crystal; case; method; e²qQ/h for ¹¹B [MHz]; η; integrated spin magnetization in the atom's Voronoi volume [electrons]; spin-up minus spin-down p occupation in the atom's PAW sphere [electrons]
zinc blende BN; Nᵢ defect, charge +1, spin 1, about D2d symmetry, nucleus: B with 4 N at 1.55 to 1.59 Å, 2.87 Å from the atom with the most spin, mean of 8 alike; HSE06 hybrid DFT; -0.29; 0.64; 0.000; -0.001